HSE06 gives ZnIn2SiN4 in I-42m, no. 121 a mean atomic volume of 13 Å³/atom.
MACE-MPA-0 (machine-learned potential) predicts that YPdGe2 in P21/m, no. 11 has a mean atomic volume of 20 Å³/atom.